Calculated properties

crystal; space group; theory; remark; mixing enthalpy with respect to Pm TaWSe₃Te and Pm TaWSe₃S [meV per atom]
ordered TaWSe₃Te₀.₅S₀.₅; Cm; BEEF-vdW; doubtful: the cell and its end members may not have kept one structure; -1.786